First-principles data

compound & symmetry & case & functional & mean electron mass [m_e] \\
\hline
BiSeI & P2$_1$/m & 2D slab, 1 layer & r2SCAN+D3(BJ) & 0.26 \\
Ga2SeS & Imm2 & sheet, 2 layers & rev-vdW-DF2 & 0.17 \\
ZnCdSn$_2$S$_2$Cl$_4$ & C2/m & - & MS-B86bl & 0.74 \\
LuBiO4 & P2/c & - & r2SCAN & 0.29 \\
Mg$_2$CuInS$_4$ & I$\bar{4}$2m & - & PBEsol & 0.18 \\
InGa$_5$Se$_5$S & Cm & 2D slab, 1 layer & rVV10 & 0.16 \\
NbSe$_2$Br$_2$ & C2/m & 2D slab, 1 layer & LDA & 0.94 \\
MgZn$_4$Cd$_3$S$_2$Se$_2$Te$_4$ & P1 & - & PBEsol & 0.10 \\